[BLYP] ordered Si0.5Ge0.5 (R3, #146), at 5 GPa: DOS within ~0.2 eV of EF = 0.133 states/eV per atom
[DFT (r2SCAN)] SrTlAlTeSe3 (Aem2, #39): formation energy from the elements = -1.08 eV per atom
[PET-OMat-S (machine-learned potential)] Ag3VS3Se (R3m): K0 = 24 GPa
[optB88-vdW] frankdicksonite (BaF2), -1.6% biaxial strain in the (110) plane: E_strained − E_unstrained = 3.484 meV per atom, mean biaxial stress (tension positive) = -1.592 GPa
[vdW-DF-cx] Ge2As2Te5 (P-3m1, #164), -1.5% uniaxial strain along [11-20]: E_strained − E_unstrained = 1.425 meV per atom, uniaxial stress (+ tensile, − compressive) = -1.131 GPa
[DFT (LDA)] Mo2IrNi (P4/mmm, #123): formation energy from the elements = -0.17 eV per atom
[DFT-PBEsol] NiCuAl2 (Cm, #8): DOS within ~0.2 eV of EF = 0.234 states/eV per atom, mean magnitude of the group velocity on the Fermi surface = 8.261 10⁵ m/s, Hill shear modulus = 65.65 GPa, modulus of elasticity (Hill average) = 171.5 GPa, direction-averaged ωp = 6.138 eV, mean ρ0 × λ over crystal directions = 12.02 10⁻¹⁶ Ω m²
[WC] LiZrSe2 (P-3m1, #164), +0.75% uniaxial strain along [0001]: calculated E_gap = 0.00 eV
[MACE-MPA-0 (machine-learned potential)] Zr3Mn3Co3Si2Ge (Imm2, #44): formation energy from the elements = -0.34 eV per atom
[DFT (r2SCAN)] HgZn4Se2Te3 (R3m, #160): calculated E_gap = 0.22 eV
[MACE-MPA-0 (machine-learned potential)] SnSi6C2Ge5 (R3m, #160): K0 = 83 GPa
[hybrid DFT (HSE06)] BaPtAl3 (I4mm): V/N = 22.2 Å3/atom
[PBEsol+D3(BJ)] Mg2CdZnSe4 (P3m1, #156): calculated E_gap = 1.47 eV
[DFT (r2SCAN)] TaZrVN3 (P-6, #174), on the lattice of TaNbVN3: DOS within ~0.2 eV of EF = 0.356 states/eV per atom, direction-averaged ωp = 3.300 eV, free-carrier plasma energy in the ab plane = 3.036 eV, c-axis unscreened plasma energy = 3.773 eV, mean ρ0 × λ over crystal directions = 18.86 10⁻¹⁶ Ω m², resistivity–mean free path product in the basal plane = 24.23 10⁻¹⁶ Ω m²
[r²SCAN+D3(BJ)] RbScC2O6 (R-3, #148): static dielectric constant κ = 7.8
[DFT (r2SCAN)] L12 Ni3Sn (Pm-3m), +0.8% uniaxial strain along [001] (remark: without LO-TO splitting): maximum zone-center phonon frequency (no LO-TO splitting) = 260 cm⁻¹